First-principles data

| Formula | Symmetry | Case | Theory | Remark | Result |
|---|---|---|---|---|---|
| α-cristobalite SiO2(101) with 4.9 single silanols per nm² | - | band of the O-H stretch of weakly hydrogen-bonded OH bonded to Si and Zn (one mode per cell) at the reacting site after the step Zn-O-H* + Hf(NMe2)4 → Zn-O-Hf(NMe2)3* + HNMe2 (earlier: ZnMe2 binds at O-H and loses Me as CH4, then H2O replaces the grafted group's Me with OH, releasing CH4), 1.6 nm² cell | r2SCAN+rVV10 | the product may have lower forms | average bond length for the stretching mode 0.972 Å; longitudinal Cartesian force constant between the bonded atoms 45.5 eV/Å²; d(H···O) 2.32 Å |
| ruthenium monosilicide (RuSi) | Pm-3m | Mo_i migration | RPBE on r2SCAN geometries | not checked against measurements | E_int − E_min, with E_int for the true interstitial and E_min for the lowest-energy form, on a host site 0.71 eV |
| S atom replacing the N of an N dangling bond backed by two Si, near the Si3N4 interface on polar GaN faces | - | 2.5 Å inside the a-Si3N4 layer, measured from interface 2 with the N-face (000-1) of GaN | HSE | one site in one model | total spin moment in charge state 0 0.00 μ_B; nearest-neighbour distance of the S atom (S–Si), q = 0 2.031 Å; IAO charge on the sulfur atom (q = 0) -0.64 e |
| rutile germanium dioxide | - | Au_Ge defect, M_tot = 0 μ_B at q = +1, M_tot = 1 μ_B at q = 0, metastable state at q = 0 | r²SCAN | the carrier changes its orbital on the way; such barriers missed their lab check, and real ones can be far lower | Marcus-theory energy barrier to electron capture, initial charge +1 0.02 eV; classical hole capture barrier at charge 0 from the configuration coordinate diagram 0.02 eV; Marcus activation energy for hole capture by the defect in charge state 0 0.02 eV |
| c-silicon | - | Au_Si-Se_Si, charge +2, spin 1/2, about Cs symmetry, nucleus: Si with 3 Si at 2.32 to 2.38 Å and 1 Au at 2.43 Å, 4.04 Å from the atom with the most spin, mean of 2 alike | HSE | the isotropic part lacks core polarization | smallest-magnitude principal value of the ²⁹Si hyperfine tensor -7.17 MHz; median-magnitude eigenvalue of A(²⁹Si) -8.69 MHz; largest-magnitude principal component of A(²⁹Si) -35.9 MHz |
| Zn2SnO4 (P4122) doped with 1.5×10^21 cm^-3 Hf on Zn sites (6.25% substitution) | - | periodic array of neutral dopants, site beside 6 O, at the undoped r2SCAN lattice, site symmetry 2 | r²SCAN | the same calculation in HSE06 missed its lab check; another form is close in energy, and other methods may prefer it | [m_opt(SOC) − m_opt(no SOC)]/m_opt(no SOC) for the rigid-band pristine host with the same number of electrons 0.0 % |
| SiCl3F(ads) → SiCl3(ads) + F(ads) on C54-TiSi2(131) (Si/Ti termination, a < b < c) | - | - | optB88-vdW//rev-vdW-DF2 | not checked against measurements | ΔE_r (each adsorbed species calculated separately) -2.03 eV |
| monolayer In2S2Se in the α-In2Se3 structure with atomic sequence S–In–Se–In–S from bottom to top | - | in a form with sixfold metals and the middle anion off-centre, on the polar form's lattice | DFT-LDA | not checked against measurements | energy difference ΔE with respect to the polar phase -103.26 meV per 5-atom cell |